Calculated properties

compound; space group; system; functional; result
zincblende MgSe; #216; external pressure of 1.5 GPa; AM05; cell volume per atom 26 A^3/atom
GaB4P4Sb; I-4; -; PBEsol; computed lowest direct bandgap 1.567 eV